When gaseous Mo(C6H6)(CO)2 (name: (benzene)dicarbonylmolybdenum) is calculated with B2GP-PLYP-D3(BJ)//ωB97X-D3(BJ) (remark: not checked against measurements), the IE_v is 7.26 eV, the adiabatic ionization energy is 7.06 eV, the VEA is 1.07 eV, the electron affinity (adiabatic) is 1.33 eV and the first VDE of the corresponding monoanion is 1.50 eV. When the Σ25 (534)[11-2] symmetric tilt grain boundary in diamond-cubic Si is calculated with r²SCAN (remark: not checked against measurements), the work of separation relative to the crystal's relaxed free surfaces is 2.40 J/m2 and the bulk W<sub>sep</sub> on the GB planes is 3.24 J/m2. We ran r2SCAN+rVV10 on perovskite SrTiO3 with 1 Zr for Ti in 4 formula units ((110) film clamped to the lattice of SrRuO3, space group P1, pseudocubic axes a ≤ b) (remark: this method missed its lab check; for one orientation of the dopants; the cell is polar, so this may be a frozen ferroelectric's response; r2SCAN+rVV10 missed a lab check of how strain shifts anatase's soft mode; omits the quantum motion that keeps real SrTiO3 non-polar) and found that its polar soft-mode frequency ω<sub>SM</sub> along a is 101 cm⁻¹, its soft phonon frequency for polarization along b is 44 cm⁻¹, its soft-mode frequency along the c axis is 137 cm⁻¹, its soft-mode fraction of the ionic dielectric constant along a is 0.18, its b-axis soft-mode contribution normalized to the b-axis ionic dielectric constant is 0.18 and its Δε<sub>soft</sub>/ε<sub>ion</sub> along c is 0.23. We ran r²SCAN on an H atom (neighbours Zn at 1.78 Å (which has 4 O), Zn at 1.80 Å (4 O), In at 2.09 Å (4 O); nearest O at 2.27 and 2.37 Å) with the most spin in its sphere at interstitial H (charge 0; as H on metal; nearest metals Zn at 1.8 Å, Zn at 1.8 Å, In at 2.1 Å, Zn at 2.9 Å and In at 3.5 Å) in amorphous In-Ga-Zn oxide (In:Ga:Zn = 5:1:6) (remark: a learned potential made the glass; the structure isn't a minimum in HSE06; this form is never the stable one in HSE06) and found that its A<sub>iso</sub>(¹H) is 530 MHz, its weakest principal hyperfine coupling to the hydrogen-1 nucleus is 528 MHz, its intermediate-magnitude principal value of the ¹H hyperfine tensor is 529 MHz and its ¹H A-tensor principal value (largest by absolute value) is 532 MHz. When a metal with a share of the trapped electrons at an O vacancy holding one H (charge -1; with two electrons trapped on metals) in low-density non-crystalline InGaZnO<sub>4</sub> (mass density 5.53 g/cm³) is calculated with LAK on r2SCAN geometries (remark: such values missed their lab check; a learned potential made the glass; some sites may ionize in a larger cell; some sites aren't minima in HSE06; some sites include a lasting rearrangement of the glass; most sites are probably less stable than at charge +1), the mean abs(C_Q) of ⁶⁷Zn for 10 sites with Zn as that atom is 33.9 MHz, the minimum absolute nuclear quadrupole coupling constant C_Q of zinc-67 among 10 sites where that atom is zinc is 18.2 MHz, the largest absolute ⁶⁷Zn quadrupole coupling constant C_Q among 10 sites occupied by Zn is 50.6 MHz and the 1σ variation over 10 Zn sites in the unsigned ⁶⁷Zn NMR quadrupolar coupling C_Q is 10.1 MHz. When the point defect Gd<sub>Si</sub> in silicon carbodiimide nitride [No. 41] is calculated with r2SCAN with HSE06 band edges + a polaron self-interaction correction (remark: this method missed its lab check on levels), the 0–0 transition energy for electron capture starting from charge state 0 is 4.27 eV, the lattice reorganization energy λ (e⁻ capture, initial q = 0) is 0.72 eV, the average phonon energy ⟨ħω⟩ for electron trapping at a defect of charge 0 is 83 meV, the Huang–Rhys factor S (lower bound, electron capture, q = 0) is 8.7, the classical energy barrier to non-radiative electron capture by the defect in charge state 0 is 4.39 eV and the full width at half maximum of the emission band at 300 K for electron capture at charge 0 is 0.60 eV. We ran transition-state theory on rev-vdW-DF2//r2SCAN+rVV10 on the reaction [C6H5N]H* + Hf(NMe2)4 → [C6H5N]Hf(NMe2)3* + HNMe2 (Hf(NMe2)4 = tetrakis(dimethylamido)hafnium) at a full inhibitor layer of aniline (bound by aniline → C6H6N* + ½ H2; 2.0 per nm²) on bare cobalt(0001) (1.47 nm² periodic slab, gas held at 10 Pa) (remark: not checked against measurements; an unconfirmed saddle; the separated products may be too high; with estimated vibrations) and found that its log10 of net reaction events per site per second at 150 °C, disregarding competing reactions is -5.2, its log10 of net reaction events per site per second at 250 °C, disregarding competing reactions is -5.3 and its log10 of net reaction events per site per second at 350 °C, disregarding competing reactions is -5.2. We ran optB88-vdW//r2SCAN+rVV10 on the reaction O-H* + MoCl5 → O-MoCl4* + HCl at a full inhibitor layer of pyrrole (bound by pyrrole + OH* → C4H4N* + H2O; 2.7 per nm²), less one molecule per cell, on amorphous Al<sub>2</sub>O<sub>3</sub> with 7.2 OH/nm² (1.11 nm² of surface per supercell) (remark: not checked against measurements; one patch of a glass that a learned potential made; the separated products may be too high; the slab has a lower form) and found that its overall energy change of reaction from isolated reactants to isolated products is -1.08 eV. When O<sub>2</sub>* -> 2 O* on Al-terminated RuAl(100) is calculated with rev-vdW-DF2 (remark: this method missed its lab check; it probably has a faster way to split; the saddle is mainly another motion than the bond's breaking), the energy barrier for the surface reaction from the adsorbed initial state is 0.05 eV and the transition-state energy referenced to the vapor-phase reactant is -3.38 eV. When the point defect Si<sub>Y</sub> in cubic yttrium sesquioxide [No. 206] (Wyckoff position 24d, 6-fold coordinated by O, mean distance 2.28 Å, chemical potentials at the lowest formation energy: Δμ(Si) = 0 eV, Δμ(Y) = -2.27 eV (referenced to the elements)) is calculated with r2SCAN with HSE06 band edges (remark: not checked against measurements), the formation energy at the VBM for charge state +1 is -1.57 eV and the energy of defect formation with the Fermi level at the gap centre is 1.26 eV. When a Si dangling bond (backed by three Si, a centre of the Pb family) with added F near the interface of SiO<sub>2</sub> on fully strained Si<sub>0.75</sub>Ge<sub>0.25</sub>(110) (a<sub>∥</sub> = a_Si) (at a depth of 0.8 Å in the Si<sub>0.75</sub>Ge<sub>0.25</sub> from interface 2) is calculated with HSE06 (remark: one site in one model; the site was built around H, so may be tight; a lower structure may be missing; not checked against measurements), the binding energy (positive if bound) relative to interstitial F 9.5 Å into the Si0.75Ge0.25 (Fermi level at the VBM of Si0.75Ge0.25) is 2.43 eV, the binding energy (positive if bound) relative to interstitial F 9.5 Å into the Si0.75Ge0.25 (Fermi level at mid-gap of Si0.75Ge0.25) is 2.88 eV and the binding energy (positive if bound) relative to interstitial F 9.5 Å into the Si0.75Ge0.25 (Fermi level at the CBM of Si0.75Ge0.25) is 2.58 eV. When C_O in orthorhombic Hf<sub>0.5</sub>Zr<sub>0.5</sub>O<sub>2</sub> between TiN(111) electrodes with 5.6 extra O per nm² (at interface 1, 1.4 Å away from the last atomic plane of the electrode, bonded to 2×Hf and 3×Ti, 6.3×10¹³ cm⁻²) is calculated with HSE06 (remark: one site in one model; run without spin; only its sign was checked against measurements), the ΔΦ<sub>B</sub>,n (> 0 when the effective work function increases) is 0.20 eV.